Task: estimate the r2SCAN result for La4Au3Ge (Pmm2).
Answer: Js 0.015 T and spin polarization at the Fermi level 2 %

Q: What does r2SCAN give for NbAu4 (I4/mmm)?
A: The ε′(633 nm) is -9.8 and the absorptive part ε2 of the complex permittivity for 633 nm light is 15.

Q: What does r2SCAN give for VRh4Ga3 (P4/mmm)?
A: The V 3d partial density of states at the Fermi level per eV per V atom is 0.87, the Rh 4d partial density of states at the Fermi level per eV per Rh atom is 0.34, the Ga 4s partial density of states at the Fermi level per eV per Ga atom is 0.014 and the Ga 4p partial density of states at the Fermi level per eV per Ga atom is 0.12.

Task: estimate the HSE06 result for C15H20N2O2 (C2).
Answer: calculated direct gap Eg^dir 4.15 eV and calculated energy gap including spin-orbit interaction 4.13 eV

Task: estimate the r2SCAN result for HfTi2Ni3PdAs4 (Pm).
Answer: worst-axis ρ0λ 226 ×10⁻¹⁶ Ω m²

Q: What does r2SCAN give for Hf2MnSi2 (C2/m)?
A: The net spin moment is 0.0 μB per atom.

Q: What does r2SCAN give for Mg3HfCo8 (R3m)?
A: The Hf-site μ_spin magnitude (incl. SOC) is 0.36 Bohr magnetons and the net μ_spin (SOC) is 11.56 μB per formula unit.

Q: What does r2SCAN give for Cs3Nd2HoO6 (C2/m)?
A: The electron band mass is 0.50 m_e.

Q: What does r2SCAN give for Pt5InTe (P4/mmm)?
A: The worst-axis ρ0λ is 16.5 ×10⁻¹⁶ Ω m².

Q: What does r2SCAN give for ZrNiCu (Cmcm) (remark: metallic, and in good metals electrons carry most of the heat)?
A: The Pugh's ductility index (B/G) is 2.69, the longitudinal elastic wave velocity (vl) is 5.42 km/s, the shear-wave speed cs is 2.70 km/s, the mean sound velocity vm is 3.03 km/s, the θD is 368 K and the glass limit of κ_lat is 1.0 W m⁻¹ K⁻¹.

Task: estimate the HSE06 result for BaZnFe6O11 (R-3m).
Answer: calculated direct gap Eg^dir 3.08 eV

Q: What does r2SCAN give for PbGa4S7 (Pc)?
A: The cell volume per atom is 24 Å3/atom.

Task: estimate the r2SCAN result for Ca2Pd2Cu4P5 (I4/mmm).
Answer: electric field gradient Vzz at Ca -0.47 ×10²¹ V/m², EFG asymmetry parameter η at the Ca site 0.00, abs(CQ) for Ca 0.459 MHz, frequency of the uppermost Ca NQR line 0.098 MHz, electric field gradient Vzz at Cu 1.16 ×10²¹ V/m² and EFG asymmetry parameter η at the Cu site 0.27

Task: estimate the r2SCAN result for AgBiGe2O6 (C2/c).
Answer: cell volume per atom 14 Å3/atom

Task: estimate the r2SCAN result for MgPd2Al (P4/mmm).
Answer: bulk elastic modulus 126 GPa

Q: What does r2SCAN give for Sc2Co2Sn (Immm)?
A: The Sc 3d orbital occupancy per atom is 1.9, the Sc 3d-band center vs. EF (occupied states) is -1.75 eV, the Co 3d orbital occupancy per atom is 7.9, the Co 3d-band center vs. EF (occupied states) is -1.84 eV, the Sn 5s orbital occupancy per atom is 1.4 and the Sn 5s-band center vs. EF (occupied states) is -8.18 eV.

Q: What does r²SCAN+rVV10 give for C20S2F14 (C2/m)?
A: The distance between the nearest carbon and fluorine atoms is 1.33 Å, the distance between nearest carbon atoms is 1.38 Å and the distance between the nearest carbon and sulfur atoms is 1.73 Å.

Task: estimate the r2SCAN result for RbYSiO4 (P21/m).
Answer: electron effective mass along the b axis 0.47 m_e, conduction-band effective mass at 6° from [10−1] 0.53 m_e and effective electron mass at 23° to the a* axis 0.59 m_e

Task: estimate the r2SCAN result for Ni2Rh4IrPt2 (C2/m).
Answer: Js 0.44 T and spin polarization at the Fermi level -6 %

Q: What does r2SCAN give for La2Ir5B4 (Fmmm)?
A: The bulk elastic modulus is 218 GPa.

Task: estimate the r2SCAN result for ordered Mg0.25Zn0.75Se (P-43m).
Answer: Pugh's ductility index (B/G) 2.36, longitudinal elastic wave velocity (vl) 4.48 km/s, shear-wave speed cs 2.33 km/s, mean sound velocity vm 2.61 km/s, θD 271 K and glass limit of κ_lat 0.62 W m⁻¹ K⁻¹

Q: What does r²SCAN+rVV10 give for Cs2ReCl6 (cesium hexachlororhenate) (Fm-3m)?
A: The Cs 5p orbital occupancy per atom is 6.0, the DOS-weighted average of E − E_VBM over occupied Cs 5p states is -6.96 eV, the Re 5d orbital occupancy per atom is 4.9, the DOS-weighted average of E − E_VBM over occupied Re 5d states is -3.00 eV, the Cl 3p orbital occupancy per atom is 5.5 and the DOS-weighted average of E − E_VBM over occupied Cl 3p states is -2.72 eV.

Task: estimate the r2SCAN result for Ba3PdTe2O9 (P-3m1).
Answer: average Bader volume of Ba 22.6 Å³, average Bader volume of Pd 14.1 Å³, average Bader volume of Te 10.6 Å³ and average Bader volume of O 13.2 Å³

Q: What does r2SCAN give for ZrSnTe (P4/nmm)?
A: The λ_dip (reflectance) is 500 nm and the reflectivity at the bottom of the spectral dip is 46 %.